Simulation summary

- K₃Y(BO₃)₂ in Pnnm, p-type transport: r2SCAN with spin–orbit coupling Seebeck coefficient at 300 K and a carrier concentration of 1e+18 cm⁻³ 615 μV K⁻¹, Seebeck coefficient at 300 K and a carrier concentration of 1e+19 cm⁻³ 417 μV K⁻¹, Seebeck coefficient at 300 K and a carrier concentration of 1e+20 cm⁻³ 226 μV K⁻¹, Seebeck coefficient at 300 K and a carrier concentration of 1e+21 cm⁻³ 77 μV K⁻¹